| formula | space group | case | method | remark | result |
|---|---|---|---|---|---|
| gas-phase dissociation ZnCl(dmae)⁻ → ZnCl⁻ + dmae | - | dmae: 2-dimethylaminoethoxo | ωB97M-V//ωB97X-D3(BJ) | not checked against measurements | fragmentation energy at 0 K 2.26 eV |
| NbSi2 | P6_222 | exactly stoichiometric | RPBE + transition-state theory with r2SCAN vibrations | the same calculation in r2SCAN missed its lab check on diffusion in compounds; a lower path may exist | Arrhenius activation energy of the c-axis mass-transport diffusion coefficient of Nb (not the tracer coefficient) at 300 °C 5.64 eV; log₁₀(Dc / cm² s⁻¹) for net Nb transport at 100 °C (non-tracer) -75.9; log₁₀(Dc / cm² s⁻¹) for net Nb transport at 300 °C (non-tracer) -49.4; log₁₀(Dc / cm² s⁻¹) for net Nb transport at 400 °C (non-tracer) -42.0 |
| a-HfO2 with a surface OH coverage of 6.7 per nm² | - | reaction Hf(NMe2)4 → HfC8H24N4(H)* (in which the surface's O-H bond parts, with what it took from the surface in brackets; Hf(NMe2)4 = tetrakis(dimethylamido)hafnium) at a full inhibitor layer of (dimethylamino)trimethylsilane (bound by SiMe3(NMe2) + H* → SiC3H9* + C2H7N; 2.5 per nm²), less one molecule per cell,, A = 1.19 nm² per cell | ωB97M-V//r2SCAN+rVV10 | not checked against measurements; one patch of a glass that a learned potential made | E(adsorbed products) − E(separated reactants) -1.60 eV |
| CCHC(C)O* + O* -> CCC(C)O* + OH* on Mo (321) | - | - | optB88-vdW//rev-vdW-DF2 | the same calculation in rev-vdW-DF2 missed its lab check | activation barrier with respect to the separately adsorbed reactants 1.90 eV |
| OH-terminated α-cristobalite SiO2(101) bearing 4.9 single Si–OH groups per square nanometer | - | C atom (in C4H12NO3Si; bonded to 3 H and N) of the adsorbed product of the step O-SiMe2(NMe2)* + O3 → O-SiMe2(NMeCH2-OOOH)* (earlier: SiMe2(NMe2)2 binds at O-H and loses NMe2 as HNMe2), 0.61 nm⁻² coverage | r2SCAN+rVV10 | the product may have lower forms | carbon–hydrogen bond length 1.09 Å; carbon–nitrogen bond length 1.48 Å; vertical distance above the highest heavy atom of the adsorbate-free surface 1.7 Å |
| 2×1-reconstructed Si(100) with both atoms of each dimer terminated by one H apiece | - | reaction Si-H* + SiMe3(NMe2) → Si-SiMe3* + HNMe2 (SiMe3(NMe2) = (dimethylamino)trimethylsilane), A = 1.18 nm² per cell | ωB97M-V//r2SCAN+rVV10 | not checked against measurements | E(adsorbed products) − E(separated reactants) -0.23 eV; E(separated products) − E(separated reactants) 0.10 eV; desorption energy of the gaseous by-product 0.33 eV |
| InGaZnO4 (amorphous, low density, 5.53 g/cm³) | - | O atom (bonded to 2 Ga and 1 Zn; to 3 Ga and 1 Zn without the defect; 2.10 Å from the defect) at an O vacancy (charge 0; the missing O was bonded to 1 In, 1 Ga and 2 Zn; nearest metals In at 1.9 Å, Zn at 2.0 Å, Zn at 2.2 Å, Ga at 2.3 Å and Zn at 3.6 Å) | LAK on r2SCAN geometries | such values missed their lab check; a learned potential made the glass | ¹⁷O quadrupolar coupling constant C_Q 3.60 MHz |
| the product complex of the gas-phase ligand exchange Si(CH3)4 + AlH3 → SiH(CH3)3 + AlH2(CH3) | - | singlet | ωB97X-D3(BJ) | - | molar entropy at 298 K and 1 bar referenced to the isolated reactants -103.8 J/(mol K); additional inter-reactant Si–Al bond distance 3.07 Å; Mayer bond order of the extra silicon–aluminum bond connecting the two reactant fragments 0.15; Σq_Hirshfeld (atoms of reactant 1) 0.05 e |
| gaseous Ni(EtCp)(OH) | - | name: (ethylcyclopentadienyl)(hydroxo)nickel | ωB97M-V//ωB97X-D3(BJ) | spin-contaminated | C 2p contribution to the orbital from which the electron is removed in vertical ionisation 79 %; Ni 3d contribution to the orbital from which the electron is removed in vertical ionisation 12 %; O 2p contribution to the orbital from which the electron is removed in vertical ionisation 5 %; RMS radius of the orbital vacated by vertical ionization 1.9 Å |
| aqueous cleavage of the Si-O bond of Si(CH=CH2)(OH)2-OSiH3 (a cluster model of a low-k film or a silane's monolayer) by H3PO4 | - | 3 additional explicit water molecules, 1 M etchant, associative mechanism | ωB97M-V/SMD//B3LYP-D4 | this method missed its lab check | ΔG(separated reactants → reactant complex) at 25 °C 21.4 kJ/mol; Gibbs free energy change at 25 °C from the separated reactants to transition state 1 (Si-O bond-forming step) 58.3 kJ/mol; free energy of intermediate 1 (adduct) at 25 °C with respect to the separated reactants 54.3 kJ/mol; free energy of the hydrogen-transfer transition state TS2 with respect to the isolated reactants at 25 °C 85.0 kJ/mol; G_rel of intermediate 2 (adduct, 25 °C, reference: reactants at infinite separation) 66.9 kJ/mol; relative Gibbs energy of the post-reaction complex (25 °C, separated reactants as zero) 22.8 kJ/mol |
| Al-doped wurtzite ZnO with Al on 8.33% of cation sites and charge-compensating vacancies on 4.17% of cation sites | - | zero pressure, one Zn42Al4O48 SQS, single-domain state | r²SCAN | the same calculation in r2SCAN+rVV10 missed its lab check | piezoelectric strain constant d33 12.1 pm/V; piezoelectric strain constant d31 -5.8 pm/V; piezoelectric strain constant d15 -12.3 pm/V; film piezoelectric modulus d33,f under substrate clamping, along c 6.32 pm/V |
| AlCl3 on fluorinated cubic bixbyite In2O3(111) at 10.1 F nm⁻² | - | adsorbed as the whole molecule, 0.56 per square nanometre | r2SCAN+rVV10 | not checked against measurements; one of several forms of this termination; a bond of the surface opens | adsorption energy E_ads, with ½ E(Al2Cl6) as the adsorbate reference -2.16 eV |
| substitutional Zn on the Li site at the 180° (11-20) domain wall of LiNbO3 (R3c) | - | Y-wall geometry, charge state +1, defect at (0.25, 0.25, 0.25) in the paraelectric parent's rhombohedral setting, one defect per 82 Å² of wall area | PBEsol on r2SCAN+rVV10 geometries | not checked against measurements; uncorrected for its images' field, which can attract the wall | defect binding energy at the domain wall, where positive values favor binding 0.008 eV; absolute domain-to-domain energy difference of the defect 0.003 eV |
| an isolated pair of neutral He and F atoms | - | lowest electronic state found, relative to the separate atoms | scalar-relativistic CCSD(T) | not checked against measurements | E_int at R = 0.6 Å 24.99 eV; E_int at R = 0.7 Å 16.51 eV; E_int at R = 0.8 Å 11.79 eV; E_int at R = 0.9 Å 8.135 eV; E_int at R = 1 Å 5.453 eV; E_int at R = 1.1 Å 3.634 eV |
| amorphous In-Ga-Zn oxide (In:Ga:Zn = 1:1:2) | - | O atom (bonded to 1 In and 2 Zn; 2.87 Å from the defect) at an O vacancy (charge 0; the missing O was bonded to 2 In and 2 Zn; nearest metals Zn at 1.7 Å, In at 1.8 Å, In at 2.5 Å, Zn at 2.6 Å and Zn at 3.5 Å) | r²SCAN | not checked against measurements; a learned potential made the glass; with the core hole its sign may differ | initial-state ΔBE(O 1s) vs. the O mean in the defect-free film -0.21 eV; initial-state oxygen 1s core-electron binding energy minus that of the same atom without the defect 0.00 eV |
| OH⁻ attack on a Si(CH2SiH3)(OH)2-NHSiH3 cluster representing SiCN with Si–N bond rupture in aqueous medium | - | 3 additional explicit water molecules, 1 M etchant, associative pathway, not the lowest path found | LC-ωPBE-D3(BJ)/SMD//B3LYP-D4 | this method missed its lab check; ωB97M-V's Si-N barriers are far below those from measured etch rates | Δ‡G at 25 °C (greatest increase from the reactants or any preceding local minimum) 76.0 kJ/mol |
| rock-salt ZrC | Fm-3m | r2SCAN structure | LAK + Boltzmann transport with a constant mean free path | the same calculation in r2SCAN missed its lab check; the mean Hall coefficient's sign depends on the scattering that is assumed | ordinary RH at 295 K (low-field limit, negative if electron-like) -7.13 ×10⁻¹⁰ m³/C |
| Li atom dissolved interstitially in amorphous Al2SiO5 | - | EF at midgap | r²SCAN | not checked against measurements; a learned potential made the glass | most stable charge state 1 e |
| reaction TiCl4(g) + 7/3 Al(CH3)3(g) + 7/2 H2(g) → TiAl(s) + 4/3 AlCl3(g) + 7 CH4(g) | - | - | r2SCAN+rVV10//rev-vdW-DF2 | this method missed its lab check, putting depositions too far uphill | ZPE-uncorrected reaction energy (electronic energies only) -5.12 eV; Gibbs free energy of reaction at 200 °C and 1 bar partial pressure of each gas -4.79 eV; Gibbs free energy of reaction at 300 °C and 1 bar partial pressure of each gas -4.84 eV; Gibbs free energy of reaction at 400 °C and 1 bar partial pressure of each gas -4.86 eV |
| gas-phase reaction Ir(Me-amd)(C2H4)2 + NH3 → Ir(NH2)(C2H4)2 + HMe-amd | - | Me-amd: N,N'-dimethylacetamidinato | ωB97M-V//PBE0-D3(BJ) | not checked against measurements; the saddle lies below the separated products; the reactants first form a complex; the barrier from the reactants' complex may be much higher | Δ‡H (one step, 298 K, from separated reactants) -7.7 kJ/mol; one-step Gibbs free energy barrier at 298 K and 1 bar relative to the separated reactants 47 kJ/mol; one-step Gibbs free energy barrier at 500 K and 1 bar relative to the separated reactants 82 kJ/mol; one-step Gibbs free energy barrier at 700 K and 1 bar relative to the separated reactants 116 kJ/mol |
| aqueous conversion of [TiCl(OH)4]⁻ (trigonal bipyramidal, singlet) to [TiOCl(OH)2]⁻ (tetrahedral, singlet) | - | balancing H2O in the liquid state | r2SCAN-D4/SMD//B3LYP-D4 with no outer waters | not checked against measurements | standard Gibbs free energy change at 25 °C 1.1 kJ/mol |
| the reaction H2O* + Cl* → HCl* + OH* on Al-terminated θ-CuAl2(001) | - | - | harmonic transition-state theory on optB88-vdW//rev-vdW-DF2 | the same calculation in rev-vdW-DF2 missed its lab check on barriers | log10 of the reverse rate constant in s⁻¹ at 300 °C, per site at unit coverages 10.9 |
| vacuum-separated ZrO2 (112) slab containing 8 cation planes and constructed from the tetragonal structure (space group P42/nmc) | - | bare slab, Miller indices for a 3.6 × 3.6 × 5.2 Å cell | one-shot HSE06 on r2SCAN+rVV10 orbitals and geometries | this method missed its lab check; it may have no barrier to the lower form; only metastable; the k-mesh can miss a band edge | IP (bulk VBM, average of both sides) 6.97 eV |
| Si-doped polar orthorhombic (Pca2_1) HfO2 with Si on 3.12% of the cation sites and uncompensated vacancies on 1.56% of the O sites | - | no applied stress, one quasirandom Hf31SiO63 supercell, lowest-energy route found for polarity inversion of 32 f.u., path unconstrained | r2SCAN+rVV10 | the saddle is unconfirmed | transition-state cell volume normalised by the number of cation sites 34.72 Å³; calculated band gap Eg (at the transition state) 2.0 eV |
| Cu(CF3C(O)CC(CF3)O)(cod) adsorbed on Cu(111) | - | cod: 1,5-cyclooctadiene | rev-vdW-DF2 | some starts fell apart, so it may be short-lived | largest O-C bond length inside the adsorbate 1.28 Å; largest C-F bond length inside the adsorbate 1.36 Å |
| single gas-phase pair of neutral Li and W atoms | - | pair energy minus the sum of the isolated-atom energies, lowest state found | scalar-relativistic ωB97M-V | not checked against measurements | E_int at R = 0.125 Å 9299.3 eV; E_int at R = 0.15 Å 6631.6 eV; E_int at R = 0.2 Å 3663.6 eV; E_int at R = 0.25 Å 2219.9 eV; E_int at R = 0.3 Å 1447.5 eV; E_int at R = 0.35 Å 990.2 eV |
| gaseous Cu(vtms) | - | name: (vinyltrimethylsilane)copper | B2GP-PLYP-D3(BJ)//ωB97X-D3(BJ) | not checked against measurements | vertical ionization energy 5.90 eV; adiabatic IP (cation undergoes rearrangement) 5.39 eV; vertical first electron affinity 0.31 eV; EA (adiabatic, anion made up of loosely associated fragments) 0.93 eV; VDE (anion optimizes to a loose complex of fragments) 1.27 eV |
| amorphous 2:1:2 indium-gallium-zinc oxide | - | In atom (bonded to 5 O; 3.24 Å from the defect) at an O vacancy (charge 0; the missing O was bonded to 1 In, 1 Ga and 1 Zn; nearest metals Zn at 1.7 Å, In at 1.8 Å, Ga at 2.4 Å, Zn at 2.9 Å and In at 3.2 Å) | r²SCAN | such values missed their lab check, which had only other elements; a learned potential made the glass; the sign means little, as η is near 1 | quadrupole coupling constant C_Q of ¹¹⁵In 157 MHz; quadrupole asymmetry parameter η 0.90 |
| ring cleavage of surface-bound cyclo[C(CC)CCCCHCH] to give the open-chain species CCHCHC(CC)CC* on Ru(10-11) | - | - | harmonic transition-state theory on RPBE//rev-vdW-DF2 | - | log10 of the rate constant of the forward reaction in s⁻¹ at 200 °C 5.3; log10 of the rate constant of the forward reaction in s⁻¹ at 300 °C 6.7; log10 of the rate constant of the forward reaction in s⁻¹ at 400 °C 7.7; lg(k_rev/s⁻¹) at 300 °C -0.8 |
| the gas-phase reaction InH2(OH) → InH(OH) + H | - | - | CCSD(T)//PBE0-D3(BJ) | not checked against measurements | bond dissociation enthalpy (BDE) at 298 K 292.6 kJ/mol |
| reaction SiF* → F* + Si* on Si/Ti-terminated C54-TiSi2(131) (axes a < b < c) | - | - | RPBE//rev-vdW-DF2 | the saddle is mainly another motion than the bond's breaking | activation barrier relative to the adsorbed reactant 0.12 eV |
| Hf5NiSn3 | P6_3/mcm | relaxed using the r2SCAN functional | PBEsol + Boltzmann transport with a constant mean free path | the same calculation in r2SCAN missed its lab check; a component's sign depends on the scattering that is assumed; so anisotropic that a polycrystal's value can lie far from the mean | ordinary Hall coefficient for B ∥ a and ωcτ ≪ 1 at 295 K (RH < 0 for electrons) -0.745 ×10⁻¹⁰ m³/C; 295 K low-field ordinary Hall coefficient (B along c, electrons negative, holes positive) 0.882 ×10⁻¹⁰ m³/C; directional mean of the ordinary Hall coefficient for ωcτ ≪ 1 at 295 K (RH < 0 for electrons) -0.203 ×10⁻¹⁰ m³/C |